DFT results

Formula & Space group & Case & Theory & Total spin-up minus spin-down population of the Mg atoms [electrons] & Total spin-up minus spin-down population of the O atoms [electrons] & Total spin-up minus spin-down population of the Os atoms [electrons] \\
\hline
MgO & Fm$\bar{3}$m & point defect Os$_{\mathrm{Mg}}$, charge state +2, S = 1, approximate D4h symmetry & hybrid DFT (HSE06) & 0.01 & 0.50 & 1.48 \\